Computed values

According to DD-r2SCAN + one-dimensional multiphonon theory with HSE06 coupling, a nearest-neighbor H_i–Mg_Si pair in alpha-quartz silicon dioxide (net spin moment: 0 μB for charge +1, 1 μB for charge 0, metastable defect configuration for charge 0) (remark: it has rearranged away from the named sites; a lower electronic state was found; one vibration describes it poorly; from an extrapolated curve; other routes probably dominate; such values missed their lab check badly, and real capture can be far faster) has a direct non-radiative multiphonon capture cross-section for electrons at 300 K, defect initially in charge state +1 of 1.6e-16 cm². At the HSE06 (relaxed in HSE06) level, interstitial O in amorphous In-Ga oxide (In:Ga = 1:2) (at a site where it rests at charge 0 as a peroxide ion, with O bonded to Ga at 1.97 Å, Ga at 1.99 Å, and O bonded to Ga at 2.13 Å, In at 2.23 Å) (remark: a learned potential made the glass; not checked against measurements, and a related check on crystals missed; the RPA puts such levels lower in energy; one site in one model) shows a charge-state transition level (0/-2) under the CBM of 1.02 eV.